First-principles data

- bare Pt(111) vs. a-SiO2 (4.1 OH/nm²), initial uptake of MoCl5 after the inhibitor bis(dimethylamino)dimethylsilane (100 Pa; a full layer wherever it stays), precursor at 10 Pa: transition-state theory on r²SCAN+rVV10 (no better than guessing on published processes) (remark: this method missed its lab check on sticking probabilities; first steps on ideal surfaces, not a film's selectivity; one patch of a glass that a learned potential made; the slab has a lower form; this approach missed its lab check on selectivity; uptake on Pt(111) may be too high) log10 uptake rate on Pt(111) minus log10 uptake rate on SiO2 at 250 °C 6.8